Computed values

crystal & case & theory & remark & E_ads of the molecule (negative = bound) [eV] \\
\hline
amorphous SiO2 with 4.1 OH/nm² & MoOCl4 adsorbed on a full inhibitor layer of bis(dimethylamino)dimethylsilane (bound by SiMe2(NMe2)2 + H* → SiC4H12N* + C2H7N; 2.1 per nm²), less one molecule per cell,, 1.45 nm² cell & r²SCAN+rVV10 & not checked against measurements; one patch of a glass that a learned potential made; the adsorbed precursor is ionized, so this holds only at about one per cell; the reference layer relaxed to a lower form; the slab has a lower form & -0.78 \\